Calculated properties

4H-SiC (P63mc) doped with tellurium to 1.3×10²¹ cm⁻³ (2.78% of the silicon sites), periodic array of neutral dopants, site beside 4 C (quasi-cubic), at the undoped r2SCAN lattice, lowest competing form, moved to the site beside 4 C (hexagonal), site symmetry 3m; r²SCAN (remark: not checked against measurements); energy relative to the preferred form with site symmetry m: 0.09 eV; average Te nearest-neighbor distance: 2.121 angstrom; minimum nearest-neighbor bond length d$_{min}$ of Te: 2.069 angstrom; largest distance from Te to a nearest neighbor: 2.276 angstrom; off-site displacement of the tellurium atom: 0.36 angstrom
β-Ga2O3 (C2/m) with Sb on 8.33% of the Ga sites (3.2×10²¹ cm⁻³), periodic array of neutral dopants, site beside 6 O, at the undoped r2SCAN lattice, a competing form, moved to the site beside 4 O, site symmetry 1; r²SCAN (remark: not checked against measurements); energy relative to the preferred form with site symmetry m: 0.45 eV; average Sb nearest-neighbor distance: 2.063 angstrom; minimum nearest-neighbor bond length d$_{min}$ of Sb: 1.996 angstrom; largest distance from Sb to a nearest neighbor: 2.165 angstrom; off-site displacement of the antimony atom: 0.36 angstrom
β-Ga2O3 (C2/m) with Cl on 2.78% of the O sites (1.6×10²¹ cm⁻³), periodic array of neutral dopants, site beside 3 Ga (1 of them tetrahedral), at the undoped r2SCAN lattice, lowest competing form, moved to the site beside 4 Ga, site symmetry m; r²SCAN (remark: not checked against measurements); energy relative to the preferred form with site symmetry m: 0.65 eV; average Cl nearest-neighbor distance: 2.409 angstrom; minimum nearest-neighbor bond length d$_{min}$ of Cl: 2.346 angstrom; largest distance from Cl to a nearest neighbor: 2.450 angstrom; off-site displacement of the chlorine atom: 0.35 angstrom
Si$_{3}$Ge:N (P-4m2, 4.17% of Si sites, [N] = 1.5×10²¹ cm⁻³), ordered alloy, periodic array of neutral dopants, site beside 4 Si, at the undoped r2SCAN lattice, a competing form, site symmetry -42m; r²SCAN (remark: not checked against measurements); energy relative to the preferred form with site symmetry m: 0.25 eV; average N nearest-neighbor distance: 2.045 angstrom; off-site displacement of the nitrogen atom: 0.00 angstrom